## monoclinic ordered Hf0.5Zr0.5O2 (Pc), Y_Zr-Ta_Hf, compositionally ordered alloy
HSE06 hybrid DFT results
pair binding energy (E_F at midgap, positive = bound): 0.26 eV
pair binding energy (neutral defects, positive = bound): 4.31 eV

## ordered zinc-blende Si0.5Ge0.5, migration of the beryllium interstitial, q=+2
r2SCAN meta-GGA results
migration energy barrier for 3D percolation: 0.08 eV

## BaTi2O5 (C2/m), (001) surface, ending in half a plane of Ba over O, from the bulk band edges
HSE06 hybrid DFT results
ionisation energy: 5.1 eV

## As5Te7I (Cm), (20-1) surface, ending in Te over Te and As, from the bulk band edges
r2SCAN+rVV10 results
ionisation energy: 4.7 eV

## orthorhombic AlZnON (Pca2_1), (100) surface, top layer AlZnON, then AlZnON
r2SCAN meta-GGA results
surface energy σ: 1.7 J/m²

## cubic ZnMn3C (Pm-3m), (111) surface, top layer a half layer of C, then Mn3Zn
r2SCAN meta-GGA results
E_vac − E_F: 4.7 eV

## β-Mg24Y5, (211) surface, top layer 2 Mg, then Y2Mg2 and, on the other side, top layer Y, then 2 Mg
r2SCAN meta-GGA results
avg. surface energy γ_s: 0.94 J/m²
mean direction-averaged surface stress (tensile positive): 0.4 N/m

## monoclinic zirconium dioxide, migration of the carbon interstitial, q=+4
CCSD(T) embedded in RPA+ results
remark: this method missed its lab check
[0 0 1] migration barrier: 0.92 eV